r²SCAN run on D019 PuGa₃, Pb substituting for Ga (Pb_Ga), substitution level 1/18 (remark: not the ground state) finished: D(E) averaged from about 0.4 eV below to about 0.4 eV above E_F = 0.794 states/eV per atom, near-E_F spin polarization = 58.27 %, total spin magnetic moment of the cell = 30.94 μ_B, highest spin moment of any atom = 5.078 μ_B
HSE06 run on ordered Sn₀.₃₇₅Ge₀.₆₂₅ [#8] finished: D(E) averaged from about 0.4 eV below to about 0.4 eV above E_F = 0.043 states/eV per atom
rMS-RPBEl run on WP2 [C2/m], V substituting for W, 16.7% V finished: D(E) averaged from about 0.4 eV below to about 0.4 eV above E_F = 0.353 states/eV per atom
mBEEF run on LaPdHg [#157], neutral Hg vacancy (V_Hg), 27-atom supercell finished: D(E) averaged from about 0.4 eV below to about 0.4 eV above E_F = 0.695 states/eV per atom